Simulation summary

| formula | case | functional | remark | result |
|---|---|---|---|---|
| the reaction Ru(CH2CHCH2)2(cod)* + O* → Ru(CH2CHCH2)(cod)* + CH2CHCH2O* on Ru(0001) | cod: 1,5-cyclooctadiene | rev-vdW-DF2 | this method puts whole depositions too far uphill | Δ$_{r}$E for separately adsorbed species -1.42 eV |
| reaction NiO(Cp)* → NiO* + (Cp)* on Ni(111) | - | r2SCAN+rVV10//rev-vdW-DF2 | this method puts whole depositions too far uphill | Δ$_{r}$E for separately adsorbed species 0.17 eV |
| reaction of adsorbed Rh(CH$_{2}$CHCH$_{2}$) with adsorbed O to give adsorbed Rh and adsorbed CH$_{2}$CHCH$_{2}$O on the (111) surface of rhodium | - | r2SCAN+rVV10//rev-vdW-DF2 | this method puts whole depositions too far uphill; the slab's lower magnetic state isn't used | Δ$_{r}$E for separately adsorbed species 0.87 eV |
| decomposition of surface-bound Zn(N(CH$_{3}$)$_{2}$) to an adsorbed zinc atom and adsorbed N(CH$_{3}$)$_{2}$ on the molybdenum (110) surface | - | r2SCAN+rVV10//rev-vdW-DF2 | this method puts whole depositions too far uphill | Δ$_{r}$E for separately adsorbed species -0.49 eV |
| dried a-SiO$_{2}$ with strained, exposed Si sites and 1.4 free OH/nm² | reaction [C6H5N]H* + HfCl4 → [C6H5N]HfCl3* + HCl at a full inhibitor layer of aniline (bound by aniline → C6H6N* + H*; 1.4 per nm²), simulation cell cross-section 1.45 nm² | ωB97M-V//r2SCAN+rVV10 | not checked against measurements; one patch of a glass that a learned potential made; the slab has a lower form | E(separated products) − E(separated reactants) 0.14 eV |
| the reaction Ti(NH3)I3* → Ti(NH2)(HI)I2* on N/Ti-terminated TiN(100) | - | r2SCAN+rVV10//rev-vdW-DF2 | this method puts whole depositions too far uphill; a bond is so stretched that an adsorbate may be little more than its pieces | Δ$_{r}$E for separately adsorbed species 1.42 eV |
| the reaction CH3CH(CH)CH3* → CH3CH(C)CH3* + H* on Al-terminated γ-TiAl(110) | - | r2SCAN+rVV10//rev-vdW-DF2 | not checked against measurements; the slab's lower magnetic state isn't used | Δ$_{r}$E for separately adsorbed species -0.46 eV |
| reaction Al(CH3)* → Al* + CH3* on Al-terminated Al3Ta(110) | - | r2SCAN+rVV10//rev-vdW-DF2 | this method puts whole depositions too far uphill | Δ$_{r}$E for separately adsorbed species 0.07 eV |
| a-SiOₓ (x = 1.5, Si$_{44}$O$_{66}$ model) | reaction Si-O + HF → Si-F + H-O of one molecule with one Si-O bond, avg. over 3 typical bond sites | PBE0-D3(BJ) on r2SCAN+rVV10 geometries | the same calculation in r2SCAN+rVV10 missed its lab check on reaction energies; the glass is a bond-switching model | overall reaction energy from the free gas molecule and guest-free glass to the product (negative if downhill) 0.41 eV |
| SiIN(C(CH$_{3}$)(NCH(CH$_{3}$)$_{2}$))(CH(CH$_{3}$)$_{2}$)* dissociation on Si-terminated CoSi$_{2}$(111) (forming SiN(C(CH$_{3}$)(NCH(CH$_{3}$)$_{2}$))(CH(CH$_{3}$)$_{2}$)* + I*) | - | r2SCAN+rVV10//rev-vdW-DF2 | not checked against measurements | Δ$_{r}$E for separately adsorbed species -0.87 eV |
| H loss from CHCHCHCHCH* to give CHCHCHCCH* and H* on the Si-terminated (10-11) facet of hexagonal-phase MoSi$_{2}$ | - | rev-vdW-DF2 | not checked against measurements | Δ$_{r}$E for separately adsorbed species -0.25 eV |
| hydroxylated monoclinic ZrO2(-111), with 4.5 bridging OH per nm² | reaction [C2H3O2]* + MoCl5 → Cl* + [C2H3O2]MoCl4* at a full inhibitor layer of acetic acid (bound by AcOH + OH* → C2H3O2* + H2O; 4.5 per nm²), 1.33 nm² cell | rev-vdW-DF2//r2SCAN+rVV10 | not checked against measurements; in the adsorbed product the ligand only bridges to the surface; other bonds change too | reaction energy to the adsorbed products, relative to the separated reactants -0.69 eV |
| dissociation of adsorbed cyclo[C(CH$_{2}$CH$_{3}$)(O)CHCHCHCH] into adsorbed EtCp and adsorbed O on the Ir(211) surface | - | r2SCAN+rVV10//rev-vdW-DF2 | not checked against measurements | Δ$_{r}$E for separately adsorbed species -0.99 eV |
| reaction Ru(EtCp)2* → Ru(EtCp)* + (EtCp)* on Al-terminated RuAl(100) | - | r2SCAN+rVV10//rev-vdW-DF2 | this method puts whole depositions too far uphill | Δ$_{r}$E for separately adsorbed species -1.56 eV |
| amorphous TiO2 with 4.1 OH per nm² | reaction [C4H9S]* + TiCl4 → Cl* + [C4H9S]TiCl3 at a full inhibitor layer of butanethiol (bound by BuSH + OH* → C4H9S* + H2O; 2.7 per nm²), less one molecule per cell,, 1.46 nm² cell | optB88-vdW//r2SCAN+rVV10 | not checked against measurements; one patch of a glass that a learned potential made | E(separated products) − E(separated reactants) 0.39 eV |
| buckled-dimer p(2×2) phase of the pristine Ge(100) surface | etch step XeF2(g) → 2 F (each on 1 Ge) + Xe (near the surface, with no covalent bond to it) (XeF2 breaking its Xe-F bond), supercell cross-section 1.28 nm² | RPBE//r2SCAN+rVV10 | not checked against measurements | E$_{rxn}$ (product minus isolated reactants) -5.05 eV |